Calculated properties

Q: What does LDA give for a neutral Cr-on-Mo antisite in MoCrC (space group P3m1) (27-atom cell)?
A: The electronic density of states near the Fermi level (within about 0.4 eV) is 0.764 states/eV per atom.